Ni2Fe3 (010) surface (Fmmm, no. 69), 3.8 Å film by DFT-PBEsol -> surface energy σ 2.6 J m-2
GaRu2P (001) surface (P21, no. 4), 9.7 Å film by PET-OMAD-S (machine-learned potential) -> surface energy σ 2.0 J m-2
AlInPSb (11-20) surface (R3m, no. 160), 10.8 Å film by PBE+D3(BJ) (remark: doubtful: it includes the strain energy of another functional's geometry) -> surface energy σ 0.7 J m-2
scheelite-type barium tungstate (001) surface, 12.9 Å film by DFT-PBE -> surface energy σ 0.3 J m-2
MnP-type iridium monosilicide (001) surface, 9.4 Å film by PET-OMat-S (machine-learned potential) -> surface energy σ 1.9 J m-2
Fe2PtNi (Pmmm), (110) surface, 6.3 Å film by DFT-PBEsol -> surface energy σ 2.2 J m-2
ZnLiKS2 (100) surface (I-4m2, no. 119), 5.9 Å film by MS2 (remark: doubtful: it includes the strain energy of another functional's geometry) -> surface energy σ 0.7 J m-2
Hf2CuAl3 (Cm), (010) surface, 4.3 Å film by DFT-PBE (remark: doubtful: it includes the strain energy of another functional's geometry) -> surface energy σ 1.6 J m-2
hcp Rh (P63/mmc), (0001) surface, 8.8 Å film by MEAM (force field) -> surface energy σ 2.5 J m-2
Co3PtPd2O6 (100) surface (C2/m, no. 12), 9.8 Å film by PET-OMAD-S (machine-learned potential) -> surface energy σ 1.9 J m-2
Heusler SnFe2Ti (110) surface, 6.3 Å film by DFT-PBEsol (remark: doubtful) -> surface energy σ 2.3 J m-2
B4 magnesium oxide (10-10) surface, 11.4 Å film by MACE-MPA-0 (machine-learned potential) -> surface energy σ 1.3 J m-2; vs measured: MgO (Fm-3m): surface energy 1.2 J/m² (298 K)
WTa (100) surface (Cmmm, no. 65), 11.2 Å film by DFT-r2SCAN -> surface energy σ 3.7 J m-2
PtGe2 (Pnnm), (100) surface, 8.6 Å film by PET-OMAD-S (machine-learned potential) -> surface energy σ 1.6 J m-2
ReSTe (001) surface (F-43m, no. 216), 15.0 Å film by DFT-PBEsol -> surface energy σ 0.6 J m-2
wurtzite mercury sulfide (11-20) surface, 10.4 Å film by PET-MAD-S 1.6 (machine-learned potential) (remark: doubtful: the cells may differ in a second way, such as a distortion that only some of them made, so their differences needn't come from the stated change) -> surface energy σ 0.2 J m-2
Na9Ba (11-20) surface (P-6m2, no. 187), 7.8 Å film by DFT-PBE -> surface energy σ 0.2 J m-2
NbTiSi2 (100) surface (Immm, no. 71), 3.6 Å film by PET-MAD-S 1.6 (machine-learned potential) -> surface energy σ 1.9 J m-2
ordered Hf0.5Ti0.5N (010) surface (C2/m, no. 12), 4.6 Å film by PET-MAD-S 1.6 (machine-learned potential) -> surface energy σ 3.2 J m-2
hexagonal Li3P (P63/mmc), (10-10) surface, 7.3 Å film by MACE-MPA-0+D3(BJ) (machine-learned potential) -> surface energy σ 1.7 J m-2
white tin (tin), (100)-oriented surface, 11.9 Å film by DFT-PBE -> surface energy σ 0.4 J m-2; vs measured: Sn (I41/amd): mean surface energy 0.68 J/m² (solid at melting point)
zincblende cadmium oxide (110) surface, 3.5 Å film by DFT-PBE (remark: doubtful: it includes the strain energy of another functional's geometry) -> surface energy σ 0.7 J m-2; vs measured: CdO (Fm-3m): mean surface energy 0.5 J/m² (rough surface enthalpy from heat of dissolution of powder, heat of solution calorimetry)
NbAs (I41md), (100) surface, 8.6 Å film by SCAN (remark: doubtful: it includes the strain energy of another functional's geometry) -> surface energy σ 2.5 J m-2
In5P2As2Sb (I-4m2), (100) surface, 6.5 Å film by MACE-MPA-0+D3(BJ) (machine-learned potential) -> surface energy σ 0.7 J m-2
Pd2SiGe (Pmc21), (010) surface, 6.2 Å film by PET-OMat-S (machine-learned potential) -> surface energy σ 1.3 J m-2
rocksalt zirconium carbide (001) surface (Fm-3m, no. 225), 7.1 Å film by DFT (LDA) (remark: doubtful: it includes the strain energy of another functional's geometry) -> surface energy σ 2.0 J m-2; vs measured: ZrC (Fm-3m): mean surface energy 0.9 J/m²
AlYLiSi2 (100) surface (Imm2, no. 44), 8.1 Å film by PET-OMat-S (machine-learned potential) -> surface energy σ 0.9 J m-2
InBAs2 (11-20) surface (R3m, no. 160), 3.8 Å film by MACE-MPA-0 (machine-learned potential) -> surface energy σ 0.1 J m-2
MgGeN2 (P3m1), (11-20) surface, 4.8 Å film by PBE+D3 (remark: doubtful: it includes the strain energy of another functional's geometry) -> surface energy σ 1.6 J m-2
cubic aluminum phosphide (110) surface, 7.8 Å film by PET-MAD-S 1.6 (machine-learned potential) -> surface energy σ 1.0 J m-2
In5P4As (Imm2), (100) surface, 4.2 Å film by MACE-MPA-0+D3(BJ) (machine-learned potential) -> surface energy σ 0.7 J m-2
wurtzite beryllium oxide (11-20) surface (P63mc, no. 186), 5.4 Å film by SCAN (remark: doubtful: it includes the strain energy of another functional's geometry) -> surface energy σ 1.6 J m-2